Q: What does r2SCAN shifted to the HSE06 gap give for MnCN2 (R-3m)?
A: The lowest photon energy with direct absorption coefficient α$_{dir}$ ≥ 1 μm⁻¹ is 3.86 eV, the theoretical optical absorption onset relative to E$_{g}$ is 0.54 eV, the lowest photon energy with direct absorption coefficient α$_{dir}$ ≥ 10 μm⁻¹ is 4.31 eV, the direct optical absorption coefficient α at λ = 589 nm is 0.00 per μm and the maximum theoretical PV efficiency for a 0.5-micrometer-thick absorber (direct absorption only) is 0.1 %.

Task: estimate the r2SCAN+rVV10 shifted to the HSE06 gap result for ZrGeCl$_{6}$ (C2/m, no. 12).
Answer: lowest photon energy with direct absorption coefficient α$_{dir}$ ≥ 1 μm⁻¹ 3.35 eV, theoretical optical absorption onset relative to E$_{g}$ 0.09 eV, lowest photon energy with direct absorption coefficient α$_{dir}$ ≥ 10 μm⁻¹ 3.38 eV, direct optical absorption coefficient α at λ = 589 nm 0.00 per μm and maximum theoretical PV efficiency for a 0.5-micrometer-thick absorber (direct absorption only) 1.9 %

Task: estimate the r2SCAN+rVV10 shifted to the HSE06 gap result for C8H10Cl2N6Zn (C2/c).
Answer: lowest photon energy with direct absorption coefficient α$_{dir}$ ≥ 1 μm⁻¹ 3.09 eV, theoretical optical absorption onset relative to E$_{g}$ 0.00 eV, lowest photon energy with direct absorption coefficient α$_{dir}$ ≥ 10 μm⁻¹ 3.38 eV, direct optical absorption coefficient α at λ = 589 nm 0.00 per μm and maximum theoretical PV efficiency for a 0.5-micrometer-thick absorber (direct absorption only) 3.6 %

Task: estimate the r2SCAN+rVV10 shifted to the HSE06 gap result for H$_{3}$OCdCl$_{3}$ (Pnma, no. 62).
Answer: lowest photon energy with direct absorption coefficient α$_{dir}$ ≥ 1 μm⁻¹ 5.13 eV, theoretical optical absorption onset relative to E$_{g}$ 0.15 eV, lowest photon energy with direct absorption coefficient α$_{dir}$ ≥ 10 μm⁻¹ 5.96 eV, direct optical absorption coefficient α at λ = 589 nm 0.00 per μm and maximum theoretical PV efficiency for a 0.5-micrometer-thick absorber (direct absorption only) 0.0 %